Simulation summary

When an O atom (bonded to 3 In and 1 Zn; 3.01 Å from the defect) at an O vacancy (charge +2; the missing O was bonded to 3 In; nearest metals In at 2.3 Å, In at 2.6 Å, In at 2.7 Å, Ga at 2.8 Å and Ga at 3.1 Å) in a-InGaZnO4 (cooling rate 3 K/ps) is calculated with LAK on r²SCAN geometries (remark: such values missed their lab check; a learned potential made the glass), the ¹⁷O NMR quadrupolar coupling parameter C_Q is -2.64 MHz.